Computed values

GGA-PBE run on Pb3ZrTi2O9 in Pm, +3.6% (001) biaxial strain, out-of-plane dimension fixed (remark: doubtful) finished: electron effective mass m* = 1.18 m_0
PET-MAD-S 1.6 (machine-learned potential) run on layered LiTiO2 in R-3m, -1.6% uniaxial strain along [1-100] finished: strain-induced change in total energy = 1.572 meV atom⁻¹, uniaxial stress σ (positive in tension) = -3.632 GPa
PET-OMAD-S (machine-learned potential) run on CuAu-type copper indium sulfide finished: Hill-averaged shear modulus GH = 23.55 GPa, VRH Young's modulus = 63.80 GPa, c11 = 118.3 GPa, c12 = 39.97 GPa, c13 = 62.77 GPa, c33 = 89.80 GPa
PET-OMAD-S (machine-learned potential) run on TaSi5C6 in R3 finished: Hill-averaged shear modulus GH = 127.0 GPa, VRH Young's modulus = 315.1 GPa, c11 = 391.3 GPa, c12 = 130.1 GPa, c13 = 105.1 GPa, c33 = 360.9 GPa
LDA run on A-type gadolinia finished: maximum site-projected spin moment = 6.870 μB
SevenNet-0 (machine-learned potential) run on CaZnFe4O8 in R3m finished: lowest q = 0 optical phonon frequency ν_opt (minus sign if imaginary) = 102.2 1/cm
r²SCAN run on SrBi2TiO6 in P4/mmm finished: DOS near EF (about ±0.2 eV) = 0.140 states/eV per atom, spin polarization near the Fermi level = -1.30 %, maximum site-projected spin moment = 1.812 μB
r2SCAN+rVV10 run on Hf2NbN3 in I4/mmm (remark: doubtful) finished: DOS near EF (about ±0.4 eV) = 0.348 states/eV per atom